Calculated properties

When tetragonal ordered ScTa0.5Nb0.5RuFe (#99) (1/1 SL) is calculated with DFT (LDA), the density of states within about 0.4 eV of the Fermi level is 0.497 states/eV per atom and the largest spin moment on one atom is 0.000 μB.
We ran DFT-PBEsol on triclinic Pt3PdSi2Ge2 (#1) (2/2 SL) and found that its density of states within about 0.4 eV of the Fermi level is 0.282 states/eV per atom.
We ran DFT-PBEsol on trigonal CoZnOSe (#156) (remark: doubtful: the average over energy may be far from the value at the Fermi level itself, and can even change the other way) and found that its density of states within about 0.4 eV of the Fermi level is 0.642 states/eV per atom.
We ran DFT-PBEsol on eta-AuSn4 (#68) and found that its density of states within about 0.4 eV of the Fermi level is 0.462 states/eV per atom.
We ran DFT-PBE on orthorhombic PdNiSi2 (#31) and found that its density of states within about 0.4 eV of the Fermi level is 0.294 states/eV per atom.
We ran SCAN on IrPt (P-3m1) (4 + 4 superlattice) and found that its density of states within about 0.4 eV of the Fermi level is 1.293 states/eV per atom.
When orthorhombic WTiIr2 (#25) is calculated with DFT-PBE, the density of states within about 0.4 eV of the Fermi level is 0.912 states/eV per atom.
We ran DFT-PBEsol on orthorhombic AuAgInSn (#25) (1/1 SL) and found that its density of states within about 0.4 eV of the Fermi level is 0.337 states/eV per atom.